| Formula | Space group | Case | Method | Remark | Result |
|---|---|---|---|---|---|
| GaN | P63mc | recoiling N atom, wurtzite structure, bonded to 4 Ga, 192-atom cell at 0 K, kicked about 3° off the line of one of its bonds, towards that neighbour, 3° from pointing at a bonded neighbour, 71° from the c axis, on a line that passes 0.1 Å from the Ga atom 1.9 Å ahead, one trajectory after a recoil of 29.7 eV | r²SCAN molecular dynamics | - | distance of the primary knock-on atom (PKA) from its initial position at 2.78 fs 0.55 Å; distance of the primary knock-on atom (PKA) from its initial position at 3.92 fs 0.73 Å; distance of the primary knock-on atom (PKA) from its initial position at 5.14 fs 0.86 Å; distance of the primary knock-on atom (PKA) from its initial position at 8.18 fs 0.74 Å; distance of the primary knock-on atom (PKA) from its initial position at 11.39 fs 0.35 Å; distance of the primary knock-on atom (PKA) from its initial position at 17.54 fs 0.64 Å |
| α-cristobalite SiO2(101) at a hydroxyl coverage of 4.9 nm⁻² (one OH per silanol Si) | - | reaction O-SiMe(NMe2)2* + H2O → O-SiMe(NMe2)(OH)* + HNMe2 (co-reactant's ligand exchange; following O-H* + SiMe(NMe2)3 → O-SiMe(NMe2)2* + HNMe2; the grafted Si is bonded to one O of the surface), simulation box cross-sectional area: 1.63 nm2 | HSE06-D3(BJ)//r²SCAN+rVV10 with a ωB97M-V cluster correction | r2SCAN+rVV10 missed its lab check on barriers; a higher saddle may lie on the way | forward barrier from the adsorbed state 0.94 eV; energy of the transition state with respect to the infinitely separated reactants 0.22 eV; backward barrier from an intermediate 0.09 eV |
| alpha-Al2O3 | R-3c, rhombohedral | Zn–C defect pair (Zn_Al–C_Al), charge +1, spin 1/2, about C1 symmetry, nucleus: O with 4 Al at 1.84 to 1.98 Å, 2.63 Å from the atom with the most spin | DD-PBE0 on HSE06 geometries | - | isotropic hyperfine parameter a for ¹⁷O -2.53 MHz; A_dip(¹⁷O) (A∥ = A_iso + 2A_dip) -3.67 MHz; ¹⁷O nuclear quadrupole coupling e²Qq/h 2.27 MHz; net spin within the atom's Voronoi cell 0.017 electrons |
| Ge(100)-(2×1), with one H on each dimer atom | - | etch step (*Ge)GeF3 → *GeF + GeF2(g) (GeF2 leaving; once the site has reacted with 2 HF), 1.28 nm² cell | rev-vdW-DF2//r²SCAN+rVV10 | r2SCAN+rVV10 missed its lab check on barriers | kinetic barrier 0.75 eV; largest forward energy span between any two states of the reaction profile, including desorption 0.87 eV |
| 4-cation-layer free-standing (110) slab of α-PbO2-structured TiO2 (Pbcn) | - | 2 adsorbed HF per face per 35 Å² surface unit cell, indices based on a 4.5 × 5.5 × 4.9 Å unit cell | r²SCAN on r²SCAN+rVV10 geometries | not checked against measurements; these methods wrongly put other TiO2 phases below rutile | excess energy over bulk rutile (space group P42/mnm) and isolated HF at 0 K -162.1 meV per cation; bulk energy difference ΔE (parent crystal minus P42/mnm rutile) -19.5 meV per cation |
| c-Si | - | Ni–In defect pair (Ni_i–In_Si), charge 0, spin 1/2, about Cs symmetry, nucleus: Si with 4 Si at 2.36 Å, 5.89 Å from the atom with the most spin, mean of 2 alike | DD-PBE0 on HSE06 geometries | - | net spin within the atom's Voronoi cell 0.022 electrons |
| gas-phase ligand exchange between MoO2I2 and SiCl4 to form MoO2ClI and SiCl3I | - | - | ωB97M-V//ωB97X-D3(BJ) | not checked against measurements | H(TS) − H(separated reactants) at 298 K on the singlet (S = 0) surface 128.8 kJ mol⁻¹ |
| w-AlN | - | O–B defect pair (O_N–B_Al), charge 0, spin 1/2, about Cs symmetry, nucleus: Al with 4 N at 1.88 to 1.93 Å and 1 B at 2.46 Å, 2.46 Å from the atom with the most spin, mean of 2 alike | HSE06 | - | ²⁷Al nuclear quadrupole coupling constant (NQCC) -2.31 MHz; ηQ 0.40; net spin within the atom's Voronoi cell 0.067 electrons; s-orbital spin population in the atom's PAW sphere -0.001 electrons; site-projected net spin of p character (PAW sphere) 0.009 electrons; integrated d spin density inside the atomic PAW sphere 0.015 electrons |
| six-coordinated surface site of GaF3(01-12) | - | reaction Ga* + 3 F* + 3 C2H6(g) → Ga vacancy + Ga(C2H5)3(g) + 3 HF(g) at a top Ga atom (originally bonded to 6 F), periodic surface cell, 2.01 nm² in area | RPBE//r²SCAN+rVV10 | r2SCAN+rVV10 missed its lab check on which materials etch | overall reaction energy per atom removed 5.22 eV |
| zero-bias junction of FE Hf0.5Zr0.5O2(001) (Pca2_1) with N-terminated TiN(111) on both sides | - | 8 cation planes thick, ordered alloy, rock-salt TiN strained to fit the film, abrupt single-domain model, polarization counted from cubic fluorite, at the interface that the polarization points away from | r²SCAN+rVV10 | not checked against measurements; an electrode reconstructed | surface density of contacts between the film's Zr and the electrode's Ti 6.3 per nm²; minimum distance between Zr in the film and Ti in the electrode 3.30 Å; mean contact distance between the film's zirconium and the electrode's titanium atoms 3.71 Å |
| rutile SnO2 | P42/mnm | Ru on Sn's site, net spin 3 μB at charge +1 and 2 μB at charge 0 | r2SCAN | this method missed its lab check | (1+/0) thermodynamic transition level above the valence band edge 0.82 eV; (1+/0) thermodynamic transition level below the conduction band edge 0.95 eV |
| Co | P63/mmc | cleavage through a sheet of Cr on Co sites in the (0001) plane, 4.78 Cr per nm² or 1 per 4 primitive cells of the plane, neutral cell, cut between atomic planes 1.98 Å apart | PBEsol | - | maximum local magnetic moment at a rigid opening of 0.25 Å 1.79 μB; maximum local magnetic moment at a rigid opening of 0.45 Å 1.92 μB; maximum local magnetic moment at a rigid opening of 0.55 Å 1.97 μB; maximum local magnetic moment at a rigid opening of 0.65 Å 2.02 μB; maximum local magnetic moment at a rigid opening of 0.9 Å 2.10 μB; maximum local magnetic moment at a rigid opening of 1.4 Å 2.18 μB |
| a-InGaZnO4 (cooling rate 270 K/ps) | - | H atom (neighbours Ga at 1.62 Å (which has 3 O), Zn at 2.09 Å (3 O), In at 2.30 Å (5 O); nearest O at 2.63 and 2.71 Å) at an O vacancy holding one H (charge 0; as H on metal; the missing O was bonded to 2 In, 1 Ga and 1 Zn; nearest metals Ga at 1.8 Å, Zn at 2.0 Å, In at 2.3 Å, In at 3.6 Å and In at 3.7 Å) | r2SCAN | a learned potential made the glass; this form is never the stable one in HSE06 | s-orbital spin population in the atom's PAW sphere 0.001 electrons |
| amorphous HfO2 with 6.7 OH/nm² | - | band of the bend of OH bonded to two Hf (the highest in wavenumber of 6 such; one mode per cell), computational cell 1.2 nm² in area | rev-vdW-DF2 | such values missed their lab check in r2SCAN+rVV10; one small patch, and a learned potential made the glass | band position (harmonic approximation) 1281 cm^-1 |
| O dangling bond (backed by one Si) with added F near the interface of SiO2 on Si0.75Ge0.25(001) strained to Si | - | distance from interface 1 into the amorphous SiO2: 5.4 Å | HSE06 | one site in one model; has a partly filled orbital; the site was built around H, so may be tight; a lower structure may be missing; not checked against measurements | Eb(F) at constant q = 0 (vs. free F atom, Eb > 0 means bound) 1.95 eV |
| initially bare Ag(111), after adsorbing 20.8 H per nm² | - | 0.86 nm² cell | RPBE//r²SCAN+rVV10 | a rebuilt layer, which a real surface needn't reach; r2SCAN+rVV10 missed its lab check on level shifts | vacuum level relative to the Fermi level 4.45 eV; modification-induced work function change, ΔΦ 0.19 eV |
| the reaction NH3* → NH2* + H* on Ru(0001) precovered with 6.9 CH3 per nm² | - | 1.02 nm² cell | harmonic transition-state theory on r²SCAN+rVV10//rev-vdW-DF2 | the same calculation in rev-vdW-DF2 missed its lab check on clean surfaces' barriers | log₁₀ of the forward rate constant kf (s⁻¹) at 200 °C 2.7; log₁₀ of the forward rate constant kf (s⁻¹) at 300 °C 4.6; log₁₀ of the forward rate constant kf (s⁻¹) at 400 °C 5.9; common logarithm of the rate constant of the back reaction in s⁻¹ per site, at 300 °C and unit coverages 5.6; log10 of the reactive sticking coefficient at 300 °C, neglecting site blocking by the layer -4.1 |
| amorphous In-Ga oxide (In:Ga = 1:2) | - | O atom (neighbours Ga at 1.86 Å (which has 5 O), Ga at 1.93 Å (5 O), In at 2.44 Å (6 O); 2.87 Å from the defect) at an O vacancy (charge +2; the missing O was bonded to 1 In and 2 Ga; nearest metals Ga at 2.1 Å, Ga at 2.4 Å, Ga at 2.8 Å, In at 3.2 Å and Ga at 3.4 Å), 1 eV broadening, energy scale calibrated to ZnO's measured peak | r²SCAN with half a core hole | such values missed their lab check; a learned potential made the glass; includes a lasting rearrangement of the glass | O K-edge XANES onset energy at σ = 0.25 Mb 531.28 eV; absorption-weighted mean photon energy ⟨E⟩ at the O K edge from 528 to 548 eV 538.56 eV; energy position of peak 1 of 4 in the O K-edge X-ray absorption near-edge structure 532.9 eV; O K-edge absorption peak energy (2nd of 4 peaks) 536.0 eV; energy of the 3rd of 4 peaks in the O K-edge XAS spectrum 538.0 eV; photon energy of the 4th of 4 absorption maxima at the oxygen K edge 546.6 eV |
| the reaction Al(C2H5)3I* → Al(C2H5)3* + I* on Al/Cu-terminated θ-CuAl2(101) | - | - | optB88-vdW//rev-vdW-DF2 | this method puts whole depositions too far uphill | energy change of the surface reaction, each species adsorbed on its own -0.34 eV |
| Si on S's site in free-standing monolayer 1T-ZrS2 | - | - | HSE06 | a shallow level, mostly set by the cell's size; depends on the cell's size; such values missed their lab check | (2+/1+) thermodynamic transition level above the valence band edge 1.52 eV; (2+/1+) thermodynamic transition level below the conduction band edge 0.54 eV; absolute (+2/+1) transition level (vacuum level = 0) -5.59 eV |
| NiSi2 | Fm-3m | fluorite-type structure, in shear on (001) along [110], other stresses relaxed | r2SCAN | - | shear force per unit deformed area at 1.4% shear strain 1.41 GPa; shear force per unit deformed area at 3.5% shear strain 3.32 GPa; shear force per unit deformed area at 7% shear strain 5.93 GPa; shear force per unit deformed area at 10.5% shear strain 8.25 GPa; shear force per unit deformed area at 14% shear strain 10.3 GPa; shear force per unit deformed area at 17.5% shear strain 12.6 GPa |
| β-Si3N4(0001) surface with 6.0 NH2/nm² and 6.0 NH/nm² | - | reaction N-H* + N-Sn(NMe2)3* → (N)2Sn(NMe2)2* + HNMe2 (later ligand exchange; following N-H* + Sn(NMe2)4 → N-Sn(NMe2)3* + HNMe2; the grafted Sn is bonded to one NH of the surface), simulation box cross-sectional area: 1.50 nm2 | r²SCAN+rVV10 | - | theoretical pre-reaction bandgap of the thin slab with surface states included 3.47 eV; theoretical E_LUMO − E_HOMO of the thin slab in the TS configuration (surface states counted) 3.00 eV |
| non-crystalline Ga-Zn oxide of metal composition Ga:Zn = 5:1 | - | O atom (bonded to 3 Ga; 2.78 Å from the defect) at an O vacancy holding one H (charge +1; as H on metal; the missing O was bonded to 3 Ga; nearest metals Ga at 1.7 Å, Ga at 1.8 Å, Ga at 2.6 Å, Ga at 3.3 Å and Ga at 3.4 Å) | LAK on r²SCAN geometries | such values missed their lab check; a learned potential made the glass; includes a lasting rearrangement of the glass | electric quadrupole coupling constant C_Q of the O-17 nucleus 5.58 MHz |
| reaction AlH2(EtCp)* → AlH2* + (EtCp)* on Al-terminated NiAl(100) | - | - | optB88-vdW//rev-vdW-DF2 | the same calculation in rev-vdW-DF2 missed its lab check; the barrier may be far too high, as the top wasn't joined to the reactant; no saddle, as the path falls straight to the products | apparent barrier along the proposed path, referenced to the gas-phase reactant -3.20 eV |